Relaxed structures from a DFT study of interstitial Ar at the 90° Shockley partial in Si (Fd-3m)

They can include metastable forms and reference structures, such as a clean host or a free molecule. Learned potentials proposed many of the starting structures, and made any amorphous part.

The defect in the dipole's cell (ArSi576, charge -2, net moment 1.1 μB), relaxed in r2SCAN:
577
Lattice="18.8433 -18.9121 -0.0004 21.0148 18.9121 -0.0003 0 0 15.3992" pbc="T T T"
Si 16.464 -12.988 0.037
Si 23.089 -12.994 0.044
Si 18.675 -12.21 0.035
Si 25.262 -12.158 0.039
Si 18.621 -9.855 -0.001
Si 11.949 -9.813 0.026
Si 7.476 -6.655 0.045
Si 9.702 -5.785 0.044
Si 31.723 -2.791 0.034
Si 30.792 5.873 0.035
Si 33.003 6.719 0.037
Si 28.499 9.86 0.027
Si 15.159 12.176 0.013
Si 21.757 12.205 0.026
Si 17.341 12.994 0.018
Si 23.971 12.995 0.037
Si 21.019 -16.155 0.089
Si 16.584 -15.346 0.066
Si 9.694 -3.37 0.065
Si 5.068 -2.75 0.097
Si 25.63 -0.62 0.106
Si 37.982 -0.392 0.144
Si 35.394 2.77 0.068
Si 8.656 2.895 0.128
Si 30.895 3.499 0.055
Si 4.352 3.566 0.095
Si 17.249 15.344 0.052
Si 23.873 15.355 0.075
Si 19.424 16.158 0.069
Si 4.743 -0.394 0.245
Si 31.462 -0.432 0.157
Si 2.489 0.399 0.17
Si 35.742 0.412 0.171
Si 9.1 0.616 0.526
Si 27.75 -0.622 1.196
Si 11.365 0.622 1.444
Si 28.434 -2.842 1.732
Si 15.74 -0.4 1.709
Si 30.715 -6.759 1.838
Si 13.137 -3.475 1.832
Si 15.43 -2.743 1.833
Si 22.242 -0.404 1.832
Si 17.993 0.39 1.777
Si 24.444 0.378 1.847
Si 18.296 2.737 1.83
Si 24.972 2.703 1.844
Si 11.788 2.905 1.791
Si 27.301 3.429 1.79
Si 20.53 3.543 1.846
Si 14.002 3.595 1.812
Si 14.061 5.936 1.845
Si 21.921 -9.871 1.926
Si 15.297 -9.824 1.929
Si 28.517 -9.794 1.868
Si 17.521 -9.053 1.922
Si 24.114 -9.076 1.919
Si 17.532 -6.695 1.887
Si 24.096 -6.746 1.889
Si 26.303 -6.021 1.877
Si 13.074 -5.853 1.883
Si 19.755 -5.914 1.884
Si 32.89 -5.936 1.92
Si 26.302 -3.716 1.855
Si 19.836 -3.558 1.856
Si 22.056 -2.761 1.855
Si 27.359 5.827 1.862
Si 20.645 5.901 1.875
Si 29.61 6.633 1.949
Si 16.269 6.702 1.869
Si 22.878 6.692 1.886
Si 9.693 6.801 1.865
Si 16.283 9.048 1.898
Si 22.908 9.056 1.916
Si 11.896 9.83 1.857
Si 18.482 9.849 1.91
Si 25.137 9.844 1.923
Si 18.44 12.204 1.942
Si 17.707 -16.148 2.006
Si 19.902 -15.358 2.007
Si 13.126 -12.97 1.974
Si 19.784 -13.006 1.967
Si 15.345 -12.186 1.962
Si 21.98 -12.218 1.965
Si 10.813 -9.019 1.954
Si 10.821 -6.618 1.959
Si 6.32 -5.885 1.974
Si 32.821 -3.59 1.951
Si 6.248 -3.513 2.01
Si 34.989 -2.781 1.981
Si 8.467 -2.647 2.025
Si 5.45 2.766 2.031
Si 34.286 3.585 2.005
Si 7.579 3.66 2.04
Si 7.514 5.992 1.971
Si 29.611 9.035 1.953
Si 25.111 12.215 1.957
Si 20.64 12.998 1.955
Si 20.535 15.354 1.992
Si 22.733 16.147 2.006
Si 1.42 -0.404 2.089
Si 34.669 -0.437 2.091
Si 39.029 0.404 2.077
Si 32.1 2.752 2.05
Si 32.425 0.326 2.205
Si 5.813 0.418 2.193
Ar 29.825 1.15 2.211
Si 8.093 -0.309 2.385
Si 12.382 -0.306 3.438
Si 27.541 0.328 3.483
Si 14.671 0.403 3.613
Si 29.601 -5.996 3.73
Si 29.562 -3.671 3.664
Si 12.019 -2.647 3.749
Si 19.015 -0.408 3.736
Si 15.01 2.746 3.73
Si 10.788 3.756 3.741
Si 25.218 -9.834 3.847
Si 20.833 -9.067 3.848
Si 27.42 -9.067 3.806
Si 27.405 -6.752 3.795
Si 14.18 -6.669 3.815
Si 20.835 -6.715 3.816
Si 16.426 -5.907 3.808
Si 23.04 -5.923 3.811
Si 23.098 -3.576 3.788
Si 16.516 -3.547 3.772
Si 18.763 -2.759 3.78
Si 25.303 -2.808 3.766
Si 25.391 -0.457 3.795
Si 21.236 0.41 3.769
Si 28.227 2.707 3.847
Si 21.606 2.75 3.774
Si 17.233 3.533 3.759
Si 23.869 3.537 3.771
Si 17.337 5.89 3.789
Si 23.983 5.899 3.808
Si 10.789 6.062 3.777
Si 13.006 6.747 3.773
Si 19.552 6.692 3.803
Si 26.237 6.663 3.797
Si 26.263 9.046 3.839
Si 12.998 9.072 3.781
Si 19.579 9.051 3.831
Si 21.794 9.844 3.844
Si 15.194 9.852 3.817
Si 15.15 12.193 3.843
Si 21.019 -16.158 3.94
Si 16.584 -15.35 3.933
Si 16.463 -12.991 3.893
Si 23.087 -12.999 3.896
Si 18.675 -12.21 3.889
Si 25.26 -12.165 3.892
Si 18.623 -9.853 3.853
Si 11.927 -9.84 3.88
Si 14.162 -9.045 3.85
Si 7.475 -6.656 3.895
Si 9.701 -5.785 3.895
Si 9.695 -3.371 3.915
Si 31.729 -2.885 3.904
Si 5.07 -2.751 3.946
Si 35.394 2.764 3.942
Si 30.71 3.434 3.942
Si 4.351 3.562 3.946
Si 30.721 5.83 3.902
Si 32.957 6.678 3.894
Si 28.495 9.859 3.876
Si 21.757 12.205 3.875
Si 17.336 12.996 3.87
Si 23.972 12.994 3.886
Si 17.235 15.347 3.91
Si 23.875 15.354 3.924
Si 19.414 16.155 3.921
Si 37.94 -0.399 3.998
Si 2.492 0.397 4.02
Si 35.677 0.397 4.029
Si 8.661 2.895 3.977
Si 4.747 -0.395 4.094
Si 31.325 -0.601 4.239
Si 9.106 0.616 4.375
Si 28.963 -0.591 5.113
Si 11.37 0.622 5.296
Si 28.599 -2.867 5.601
Si 15.724 -0.401 5.574
Si 11.791 2.906 5.641
Si 28.521 -9.808 5.724
Si 30.707 -6.754 5.669
Si 17.528 -6.702 5.739
Si 24.137 -6.701 5.734
Si 13.07 -5.855 5.735
Si 19.753 -5.913 5.738
Si 26.344 -5.929 5.708
Si 19.842 -3.557 5.711
Si 26.389 -3.59 5.676
Si 13.133 -3.478 5.686
Si 15.422 -2.744 5.691
Si 22.063 -2.75 5.714
Si 22.275 -0.397 5.705
Si 17.968 0.394 5.655
Si 24.485 0.418 5.728
Si 18.293 2.739 5.686
Si 24.908 2.754 5.729
Si 20.527 3.548 5.704
Si 14.006 3.595 5.663
Si 14.063 5.936 5.694
Si 20.644 5.904 5.729
Si 16.271 6.703 5.715
Si 22.876 6.695 5.738
Si 9.696 6.79 5.718
Si 16.282 9.05 5.738
Si 11.893 9.833 5.697
Si 13.093 -13.016 5.82
Si 19.793 -12.998 5.818
Si 15.319 -12.212 5.81
Si 21.989 -12.203 5.815
Si 21.938 -9.85 5.776
Si 15.283 -9.844 5.779
Si 17.51 -9.063 5.773
Si 10.808 -9.02 5.806
Si 24.134 -9.043 5.767
Si 10.819 -6.62 5.809
Si 32.898 -5.977 5.781
Si 6.32 -5.885 5.824
Si 32.825 -3.647 5.822
Si 34.963 -2.762 5.832
Si 27.178 3.549 5.758
Si 34.186 3.524 5.844
Si 27.32 5.906 5.753
Si 7.516 5.987 5.821
Si 29.587 6.647 5.814
Si 29.605 9.044 5.809
Si 22.908 9.057 5.766
Si 18.484 9.846 5.76
Si 25.137 9.842 5.772
Si 18.44 12.2 5.789
Si 25.111 12.213 5.805
Si 20.64 12.994 5.804
Si 20.535 15.351 5.839
Si 17.717 -16.146 5.859
Si 19.91 -15.353 5.859
Si 6.249 -3.514 5.859
Si 8.468 -2.648 5.875
Si 1.416 -0.407 5.932
Si 39.023 0.403 5.914
Si 31.956 2.674 5.859
Si 5.452 2.763 5.879
Si 7.58 3.657 5.889
Si 22.733 16.144 5.854
Si 34.596 -0.413 5.975
Si 5.819 0.417 6.04
Si 32.3 0.318 6.129
Si 8.096 -0.31 6.232
Si 28.001 0.323 7.191
Si 12.38 -0.305 7.296
Si 29.622 -3.729 7.544
Si 25.712 -0.399 7.518
Si 14.668 0.406 7.478
Si 27.419 -9.051 7.647
Si 27.409 -6.73 7.631
Si 29.624 -6.037 7.599
Si 16.519 -3.549 7.623
Si 23.162 -3.536 7.625
Si 18.768 -2.757 7.633
Si 25.383 -2.743 7.597
Si 12.017 -2.645 7.601
Si 19.033 -0.408 7.594
Si 21.26 0.412 7.633
Si 15.012 2.75 7.585
Si 28.381 2.657 7.589
Si 21.591 2.755 7.641
Si 17.236 3.538 7.616
Si 10.787 3.753 7.592
Si 17.337 5.896 7.642
Si 10.79 6.057 7.631
Si 13.004 6.75 7.62
Si 12.996 9.074 7.626
Si 16.461 -12.992 7.737
Si 23.092 -12.995 7.744
Si 18.675 -12.205 7.735
Si 25.263 -12.16 7.739
Si 11.923 -9.85 7.727
Si 18.63 -9.846 7.7
Si 25.222 -9.827 7.694
Si 14.157 -9.052 7.699
Si 20.843 -9.053 7.695
Si 14.179 -6.674 7.664
Si 20.859 -6.696 7.662
Si 7.474 -6.65 7.747
Si 16.426 -5.908 7.659
Si 23.072 -5.891 7.654
Si 9.7 -5.783 7.745
Si 30.719 3.385 7.748
Si 23.84 3.559 7.658
Si 30.717 5.801 7.738
Si 23.973 5.916 7.671
Si 19.555 6.691 7.66
Si 26.216 6.706 7.681
Si 32.947 6.665 7.738
Si 19.579 9.049 7.684
Si 26.254 9.075 7.708
Si 15.2 9.831 7.669
Si 21.796 9.838 7.699
Si 28.492 9.869 7.732
Si 15.162 12.163 7.697
Si 21.758 12.2 7.726
Si 17.337 12.997 7.715
Si 23.973 12.989 7.737
Si 17.234 15.351 7.749
Si 21.028 -16.156 7.787
Si 16.567 -15.351 7.769
Si 9.694 -3.369 7.767
Si 31.76 -2.889 7.768
Si 5.07 -2.752 7.795
Si 37.951 -0.398 7.839
Si 35.37 2.757 7.773
Si 8.659 2.895 7.827
Si 4.357 3.566 7.794
Si 23.875 15.35 7.772
Si 19.415 16.154 7.765
Si 4.751 -0.396 7.937
Si 2.5 0.399 7.857
Si 35.691 0.397 7.871
Si 31.314 -0.607 8.129
Si 9.099 0.616 8.226
Si 29.044 -0.599 9.05
Si 11.359 0.623 9.146
Si 15.743 -0.4 9.431
Si 30.724 -6.777 9.537
Si 26.414 -3.581 9.519
Si 13.134 -3.476 9.534
Si 28.629 -2.88 9.453
Si 15.425 -2.742 9.539
Si 22.104 -2.735 9.547
Si 22.412 -0.389 9.512
Si 17.999 0.392 9.518
Si 24.678 0.404 9.492
Si 18.297 2.74 9.546
Si 11.787 2.905 9.493
Si 27.278 3.49 9.529
Si 13.999 3.602 9.513
Si 14.058 5.945 9.546
Si 15.289 -9.84 9.626
Si 21.944 -9.844 9.622
Si 28.518 -9.797 9.569
Si 17.518 -9.056 9.619
Si 24.139 -9.036 9.614
Si 17.541 -6.696 9.584
Si 24.149 -6.691 9.579
Si 32.914 -5.995 9.627
Si 13.071 -5.854 9.583
Si 19.77 -5.902 9.582
Si 26.356 -5.92 9.553
Si 19.872 -3.545 9.551
Si 24.981 2.747 9.556
Si 20.532 3.543 9.575
Si 20.646 5.901 9.589
Si 27.346 5.868 9.581
Si 16.268 6.704 9.569
Si 22.879 6.688 9.61
Si 9.693 6.798 9.565
Si 16.282 9.049 9.597
Si 22.908 9.053 9.628
Si 11.9 9.818 9.555
Si 18.482 9.849 9.609
Si 25.134 9.849 9.641
Si 18.44 12.202 9.637
Si 17.718 -16.143 9.694
Si 19.911 -15.349 9.701
Si 13.098 -13.013 9.664
Si 19.797 -12.994 9.663
Si 15.324 -12.209 9.656
Si 21.993 -12.198 9.661
Si 10.81 -9.021 9.652
Si 10.82 -6.62 9.658
Si 6.318 -5.883 9.676
Si 32.862 -3.67 9.667
Si 6.247 -3.512 9.71
Si 34.989 -2.767 9.686
Si 8.465 -2.646 9.725
Si 39.054 0.41 9.742
Si 31.969 2.665 9.692
Si 5.452 2.765 9.729
Si 34.193 3.528 9.685
Si 7.58 3.659 9.739
Si 7.515 5.99 9.67
Si 29.599 6.639 9.652
Si 29.61 9.039 9.653
Si 25.108 12.218 9.664
Si 20.64 12.994 9.652
Si 20.535 15.35 9.685
Si 22.734 16.145 9.7
Si 1.435 -0.404 9.77
Si 34.645 -0.414 9.82
Si 5.812 0.417 9.89
Si 32.368 0.32 9.959
Si 8.089 -0.31 10.084
Si 12.371 -0.306 11.139
Si 28.075 0.338 11.086
Si 14.656 0.407 11.315
Si 29.638 -3.731 11.404
Si 25.404 -2.74 11.442
Si 12.014 -2.647 11.449
Si 19.114 -0.409 11.437
Si 25.791 -0.402 11.386
Si 28.426 2.669 11.43
Si 15.003 2.751 11.432
Si 10.785 3.756 11.441
Si 18.637 -9.84 11.547
Si 25.223 -9.825 11.542
Si 14.165 -9.045 11.545
Si 20.849 -9.047 11.542
Si 27.418 -9.045 11.497
Si 14.186 -6.667 11.51
Si 20.868 -6.69 11.508
Si 27.411 -6.723 11.482
Si 29.63 -6.038 11.453
Si 16.434 -5.903 11.502
Si 23.081 -5.885 11.5
Si 16.531 -3.542 11.464
Si 23.177 -3.529 11.469
Si 18.784 -2.752 11.469
Si 21.392 0.392 11.475
Si 21.644 2.743 11.491
Si 17.225 3.54 11.464
Si 23.915 3.51 11.518
Si 17.332 5.896 11.493
Si 23.999 5.881 11.53
Si 10.787 6.062 11.479
Si 19.548 6.697 11.509
Si 26.249 6.657 11.529
Si 13.003 6.753 11.477
Si 12.995 9.077 11.491
Si 19.576 9.054 11.533
Si 15.198 9.839 11.527
Si 21.792 9.846 11.55
Si 21.022 -16.154 11.634
Si 16.587 -15.341 11.611
Si 16.472 -12.983 11.582
Si 23.091 -12.994 11.592
Si 18.684 -12.198 11.581
Si 25.262 -12.158 11.588
Si 11.93 -9.842 11.574
Si 7.474 -6.654 11.595
Si 9.7 -5.784 11.593
Si 9.691 -3.37 11.615
Si 31.797 -2.922 11.604
Si 5.069 -2.749 11.645
Si 35.397 2.768 11.609
Si 30.756 3.399 11.588
Si 4.354 3.566 11.642
Si 30.733 5.811 11.581
Si 32.961 6.674 11.585
Si 26.266 9.043 11.556
Si 28.497 9.862 11.578
Si 15.161 12.173 11.561
Si 21.756 12.206 11.577
Si 17.342 12.993 11.567
Si 23.97 12.998 11.59
Si 17.245 15.343 11.605
Si 23.873 15.357 11.623
Si 19.424 16.154 11.615
Si 38.006 -0.394 11.668
Si 2.493 0.399 11.711
Si 35.779 0.415 11.681
Si 8.658 2.895 11.677
Si 4.745 -0.393 11.791
Si 31.438 -0.632 11.931
Si 9.096 0.616 12.077
Si 29.214 -0.624 12.848
Si 11.359 0.623 12.996
Si 28.625 -2.862 13.301
Si 15.738 -0.398 13.254
Si 17.992 0.392 13.323
Si 11.784 2.906 13.342
Si 28.518 -9.795 13.418
Si 30.713 -6.751 13.408
Si 17.542 -6.69 13.43
Si 24.146 -6.691 13.43
Si 13.075 -5.851 13.43
Si 19.77 -5.904 13.427
Si 26.355 -5.909 13.406
Si 26.398 -3.565 13.385
Si 13.137 -3.474 13.379
Si 19.868 -3.544 13.393
Si 15.429 -2.741 13.38
Si 22.102 -2.745 13.392
Si 22.506 -0.408 13.404
Si 24.846 0.342 13.446
Si 18.298 2.739 13.381
Si 25.047 2.705 13.448
Si 27.351 3.444 13.406
Si 20.534 3.545 13.4
Si 13.998 3.598 13.363
Si 14.058 5.939 13.397
Si 20.646 5.903 13.427
Si 16.266 6.705 13.421
Si 22.88 6.689 13.443
Si 9.693 6.8 13.415
Si 16.281 9.05 13.45
Si 11.895 9.837 13.416
Si 17.717 -16.141 13.546
Si 13.122 -12.989 13.511
Si 19.795 -12.994 13.513
Si 15.342 -12.194 13.502
Si 21.992 -12.199 13.511
Si 15.297 -9.827 13.473
Si 21.942 -9.846 13.471
Si 17.524 -9.051 13.466
Si 10.818 -9.015 13.501
Si 24.139 -9.036 13.462
Si 10.823 -6.616 13.505
Si 32.907 -5.973 13.493
Si 6.319 -5.885 13.525
Si 32.842 -3.643 13.548
Si 34.99 -2.771 13.534
Si 32.035 2.704 13.517
Si 34.239 3.556 13.524
Si 27.377 5.838 13.45
Si 7.514 5.991 13.519
Si 29.622 6.643 13.504
Si 29.617 9.042 13.501
Si 22.909 9.054 13.469
Si 18.481 9.849 13.461
Si 25.137 9.843 13.478
Si 18.442 12.201 13.49
Si 25.11 12.215 13.508
Si 20.64 12.998 13.505
Si 20.539 15.355 13.538
Si 19.911 -15.349 13.552
Si 6.246 -3.513 13.56
Si 8.464 -2.647 13.575
Si 1.427 -0.401 13.631
Si 34.773 -0.405 13.617
Si 39.042 0.41 13.61
Si 5.449 2.766 13.579
Si 7.577 3.66 13.589
Si 22.735 16.149 13.554
Si 5.81 0.418 13.743
Si 32.569 0.375 13.684
Si 8.088 -0.31 13.935
Si 12.38 -0.305 14.986
Si 29.218 0.327 14.991
Si 19.059 -0.408 15.249
Si 14.67 0.404 15.158
Si 27.42 -9.042 15.344
Si 27.406 -6.719 15.334
Si 29.614 -5.983 15.322
Si 29.587 -3.658 15.282
Si 23.071 -3.618 15.326
Si 16.528 -3.54 15.311
Si 25.272 -2.904 15.333
Si 18.78 -2.755 15.315
Si 12.019 -2.646 15.297
Si 21.303 0.401 15.261
Si 15.009 2.747 15.278
Si 21.619 2.747 15.319
Si 28.64 2.679 15.262
Si 17.232 3.536 15.307
Si 23.883 3.528 15.332
Si 10.783 3.756 15.292
Si 17.335 5.893 15.34
Si 10.787 6.062 15.328
Si 13.003 6.748 15.325
Si 12.997 9.072 15.337
Si 25.221 -9.823 15.393
Si 20.83 -9.076 15.393
Si 14.18 -9.027 15.396
Si 14.192 -6.656 15.36
Si 20.829 -6.728 15.359
Si 23.033 -5.952 15.355
Si 16.438 -5.898 15.351
Si 23.991 5.894 15.362
Si 19.551 6.694 15.354
Si 26.242 6.667 15.361
Si 26.265 9.05 15.396
Si 19.578 9.052 15.382
Si 15.197 9.841 15.378
Si 21.793 9.845 15.395
